compound & symmetry & case & method & remark & result \\
\hline
Mg$_2$S$_2$Se$_3$Zn$_3$ & R3m, rhombohedral & - & optB86b-vdW & doubtful: it includes the strain energy of another functional's geometry & heat of formation -1.00 eV atom⁻¹ \\
LuPd$_2$Sb$_2$Zr & P$\bar{3}$m1, trigonal & in the unit cell of LaZrPd$_2$Sb$_2$ & r2SCAN & - & mean density of states in a window of roughly ±0.2 eV centred on E$_F$ 0.551 states/eV per atom \\
GaISe & C2/m, monoclinic & - & MS2 & - & calculated E$_g$ (direct) 1.430 eV \\
TaMo5 & P2/m & -2% uniaxial strain along [100] & WC & - & volume 15.7 Å3/atom \\
RhPt2Sn & P4/mmm & +2.4% uniaxial strain along [110], other dimensions held & optB88-vdW & - & calculated electronic band gap 0.00 eV \\
I$_3$PZn$_3$ & Pm, monoclinic & -1.2% uniaxial deformation along [100] & PBEsol & - & volume 28.7 Å3/atom \\
H$_6$LiNa$_2$Rh & Fm$\bar{3}$m, cubic & - & r2SCAN & - & heat of formation -0.43 eV atom⁻¹ \\
O$_2$Ti$_3$VZr$_2$ & Imm2, orthorhombic & - & HSE06 & - & mean density of states in a window of roughly ±0.4 eV centred on E$_F$ 0.441 states/eV per atom; maximum phonon frequency at Γ (simulation cell) 538.8 cm⁻¹; ZrTi$_2$O–ZrV$_2$O mixing energy (Cmmm endmembers as reference) 17.78 meV per atom \\
Mo$_2$SSe$_3$ & C2/m, monoclinic & in the unit cell of Zr$_2$SSe$_3$ & HSE06 & - & calculated electronic band gap 0.00 eV \\
Cd$_4$S$_3$Te & Cm, monoclinic & -1.5% uniaxial deformation along [100] & PBEsol+D3(BJ) & - & volume 26.0 Å3/atom \\
PTa & I4$_1$md, tetragonal & +1.6% (001) biaxial strain, out-of-plane dimension fixed & vdW-DF2 & - & E(ε) − E(0) 11.11 meV per atom; mean in-plane stress (negative in compression) 6.276 GPa \\
LiBeP & P4/nmm & -0.75% uniaxial strain along [001] & PBEsol+D3(BJ) & - & directionally averaged hole effective mass (harmonic mean) 0.345 m0; E(ε) − E(0) 0.314 meV per atom; uniaxial stress σ (positive in tension) -0.934 GPa \\
K3WO3F3 & R3 & - & PBEsol & - & m$_e$* 2.66 m0 \\
Cd$_2$P$_3$SbSn$_2$ & C2, monoclinic & biaxial ε$_∥$ = +3%, (010) plane & PBEsol & - & volume 27.7 Å3/atom \\
HfZrGe2O8 & Cm & at 10 GPa & r2SCAN & - & cell length a 10.54 Å; lattice constant b 3.775 Å; length of lattice vector c 7.529 Å; crystallographic density D$_x$ 6.447 g/cm³; average nearest-neighbour interatomic distance 1.881 Å; shortest O nearest-neighbour distance 1.830 Å \\
S$_4$Se$_2$Sn$_2$Zr & Cm, monoclinic & biaxial ε$_∥$ = +0.75%, (010) plane & HSE06+D3(BJ) & - & volume 23.2 Å3/atom \\